Calculated properties

tetragonal CeGe4Ni9 (I4/mcm, tetragonal) was studied in r2SCAN meta-GGA, where its Bader volume averaged over Ce sites equals 19.6 Å^3, its Bader volume averaged over Ni sites equals 11.8 Å^3 and its Bader volume averaged over Ge sites equals 14.0 Å^3.

hexagonal GePtSc (P6_3mc, hexagonal) was studied in r2SCAN meta-GGA, where its Bader volume averaged over Sc sites equals 10.6 Å^3, its Bader volume averaged over Pt sites equals 24.6 Å^3 and its Bader volume averaged over Ge sites equals 17.2 Å^3.

Within r2SCAN+rVV10, orthorhombic iodyl disulfate (Pna2_1, orthorhombic) is found to have a Bader volume averaged over S sites of 3.8 Å^3, a Bader volume averaged over I sites of 15.1 Å^3 and a Bader volume averaged over O sites of 15.8 Å^3.

Within r2SCAN meta-GGA, tetragonal Ir6TiW (P4/mmm, tetragonal) is found to have a Bader volume averaged over Ti sites of 8.4 Å^3, a Bader volume averaged over W sites of 11.8 Å^3 and a Bader volume averaged over Ir sites of 15.8 Å^3.

Cr23C6-type B6Fe23 (Fm-3m, cubic) was studied in r2SCAN meta-GGA, where its Bader volume averaged over Fe sites equals 10.9 Å^3 and its Bader volume averaged over B sites equals 8.8 Å^3.

Within r2SCAN meta-GGA, Li3AmS3 (R-3) is found to have a Bader volume averaged over Li sites of 3.7 Å^3, a Bader volume averaged over Am sites of 20.2 Å^3 and a Bader volume averaged over S sites of 36.0 Å^3.

triclinic C24H34Cl2N4NiO4P2S4 (P-1, triclinic) was studied in r2SCAN+rVV10, where its Bader volume averaged over S sites equals 32.8 Å^3 and its Bader volume averaged over Cl sites equals 32.6 Å^3.

rhombohedral As3NaZn4 (R-3m, rhombohedral) was studied in r2SCAN meta-GGA, where its Bader volume averaged over Na sites equals 9.7 Å^3, its Bader volume averaged over Zn sites equals 15.6 Å^3 and its Bader volume averaged over As sites equals 29.8 Å^3.

Within r2SCAN meta-GGA, Cu2ZnSnSe4 (I-42m) is found to have a Bader volume averaged over Cu sites of 15.3 Å^3, a Bader volume averaged over Zn sites of 15.0 Å^3, a Bader volume averaged over Sn sites of 21.9 Å^3 and a Bader volume averaged over Se sites of 29.3 Å^3.

monoclinic AuMg6Zn5 (P2/m, monoclinic) was studied in r2SCAN meta-GGA, where its Bader volume averaged over Mg sites equals 6.2 Å^3, its Bader volume averaged over Au sites equals 34.8 Å^3 and its Bader volume averaged over Zn sites equals 27.2 Å^3.

monoclinic Co3NiO8 (C2/m, monoclinic) was studied in r2SCAN+U, where its Bader volume averaged over Ni sites equals 6.7 Å^3, its Bader volume averaged over Co sites equals 6.7 Å^3 and its Bader volume averaged over O sites equals 11.9 Å^3.

hexagonal C2SV4Zn (P-6m2, hexagonal) was studied in r2SCAN meta-GGA, where its Bader volume averaged over V sites equals 9.0 Å^3, its Bader volume averaged over Zn sites equals 18.1 Å^3, its Bader volume averaged over C sites equals 11.0 Å^3 and its Bader volume averaged over S sites equals 15.9 Å^3.

hexagonal AuPbSb (P6_3mc, hexagonal) was studied in r2SCAN+rVV10, where its Bader volume averaged over Au sites equals 26.0 Å^3, its Bader volume averaged over Pb sites equals 26.9 Å^3 and its Bader volume averaged over Sb sites equals 27.8 Å^3.

Within r2SCAN meta-GGA, TiPt12Zn3 (P4/mmm) is found to have a Bader volume averaged over Ti sites of 8.6 Å^3, a Bader volume averaged over Pt sites of 16.6 Å^3 and a Bader volume averaged over Zn sites of 9.8 Å^3.

Within r2SCAN meta-GGA, hexagonal AsCaRh6Si3 (P-6m2, hexagonal) is found to have a Bader volume averaged over Ca sites of 12.3 Å^3, a Bader volume averaged over Rh sites of 16.8 Å^3, a Bader volume averaged over Si sites of 11.9 Å^3 and a Bader volume averaged over As sites of 12.6 Å^3.

Within r2SCAN+U, Ba2U2O7 (Imma) is found to have a Bader volume averaged over Ba sites of 24.8 Å^3, a Bader volume averaged over U sites of 15.7 Å^3 and a Bader volume averaged over O sites of 15.7 Å^3.

orthorhombic Np2Rb3S7 (Cmmm, orthorhombic) was studied in r2SCAN+rVV10, where its Bader volume averaged over Rb sites equals 27.7 Å^3, its Bader volume averaged over Np sites equals 17.6 Å^3 and its Bader volume averaged over S sites equals 31.0 Å^3.

monoclinic AgInSe3Zr (P2_1/m, monoclinic) was studied in r2SCAN+rVV10, where its Bader volume averaged over Ag sites equals 18.6 Å^3, its Bader volume averaged over In sites equals 27.2 Å^3, its Bader volume averaged over Zr sites equals 13.6 Å^3 and its Bader volume averaged over Se sites equals 29.9 Å^3.

Within r2SCAN meta-GGA, tetragonal BaGeInRh (P4/nmm, tetragonal) is found to have a Bader volume averaged over Ba sites of 30.1 Å^3, a Bader volume averaged over Rh sites of 19.7 Å^3, a Bader volume averaged over In sites of 36.1 Å^3 and a Bader volume averaged over Ge sites of 23.6 Å^3.

orthorhombic CaCuSSe2Y (Cmcm, orthorhombic) was studied in r2SCAN meta-GGA, where its Bader volume averaged over Ca sites equals 14.2 Å^3, its Bader volume averaged over Y sites equals 14.4 Å^3, its Bader volume averaged over Cu sites equals 13.9 Å^3, its Bader volume averaged over Se sites equals 31.8 Å^3 and its Bader volume averaged over S sites equals 26.4 Å^3.

Within r2SCAN meta-GGA, orthorhombic Au4Ge2Si2Y3 (Immm, orthorhombic) is found to have a Bader volume averaged over Y sites of 15.5 Å^3, a Bader volume averaged over Au sites of 22.3 Å^3, a Bader volume averaged over Ge sites of 23.3 Å^3 and a Bader volume averaged over Si sites of 15.7 Å^3.

orthorhombic As3Ca2CoNi2 (Immm, orthorhombic) was studied in r2SCAN meta-GGA, where its Bader volume averaged over Ca sites equals 13.0 Å^3, its Bader volume averaged over Co sites equals 13.1 Å^3, its Bader volume averaged over Ni sites equals 15.8 Å^3 and its Bader volume averaged over As sites equals 22.2 Å^3.

Within r2SCAN meta-GGA, monoclinic CaO14P4Sn3 (P2_1/c, monoclinic) is found to have a Bader volume averaged over Ca sites of 12.8 Å^3, a Bader volume averaged over Sn sites of 21.6 Å^3, a Bader volume averaged over P sites of 2.9 Å^3 and a Bader volume averaged over O sites of 15.9 Å^3.

Within r2SCAN+U, triclinic CoMgO24P6Sn2V3 (P1, triclinic) is found to have a Bader volume averaged over Mg sites of 5.1 Å^3, a Bader volume averaged over Co sites of 9.7 Å^3, a Bader volume averaged over Sn sites of 23.4 Å^3, a Bader volume averaged over V sites of 7.6 Å^3, a Bader volume averaged over P sites of 2.8 Å^3 and a Bader volume averaged over O sites of 15.4 Å^3.

Within r2SCAN meta-GGA, Ru2MnSn (Fm-3m) is found to have a Bader volume averaged over Ru sites of 17.2 Å^3, a Bader volume averaged over Mn sites of 10.5 Å^3 and a Bader volume averaged over Sn sites of 14.9 Å^3.

Within r2SCAN meta-GGA, Pt2ZnGa3 (Pmc21) is found to have a Bader volume averaged over Pt sites of 21.1 Å^3, a Bader volume averaged over Zn sites of 12.3 Å^3 and a Bader volume averaged over Ga sites of 12.8 Å^3.

C15H18N2O2 (P1) was studied in r2SCAN+rVV10, where its Bader volume averaged over C sites equals 9.3 Å^3, its Bader volume averaged over H sites equals 6.2 Å^3, its Bader volume averaged over O sites equals 16.6 Å^3 and its Bader volume averaged over N sites equals 13.2 Å^3.

Within r2SCAN meta-GGA, orthorhombic AuCu5Ge (Cmmm, orthorhombic) is found to have a Bader volume averaged over Cu sites of 12.2 Å^3, a Bader volume averaged over Au sites of 20.2 Å^3 and a Bader volume averaged over Ge sites of 16.6 Å^3.

CuMgMn4O8 (P1) was studied in r2SCAN+U, where its Bader volume averaged over Cu sites equals 9.1 Å^3, its Bader volume averaged over Mg sites equals 5.4 Å^3, its Bader volume averaged over Mn sites equals 8.6 Å^3 and its Bader volume averaged over O sites equals 12.8 Å^3.

Within r2SCAN+rVV10, hexagonal Bi2FeHo6 (P-62m, hexagonal) is found to have a Bader volume averaged over Ho sites of 21.5 Å^3, a Bader volume averaged over Fe sites of 32.5 Å^3 and a Bader volume averaged over Bi sites of 40.8 Å^3.

orthorhombic La3Pt4Sb4 (Immm, orthorhombic) was studied in r2SCAN meta-GGA, where its Bader volume averaged over La sites equals 22.8 Å^3, its Bader volume averaged over Pt sites equals 25.6 Å^3 and its Bader volume averaged over Sb sites equals 25.1 Å^3.

tetragonal AgAu2Mn (I-4m2, tetragonal) was studied in r2SCAN meta-GGA, where its Bader volume averaged over Mn sites equals 11.6 Å^3, its Bader volume averaged over Ag sites equals 16.2 Å^3 and its Bader volume averaged over Au sites equals 19.9 Å^3.